formula	symmetry	method	formation energy [eV per atom]
Mn16SnGe	C2/m	r2SCAN	0.47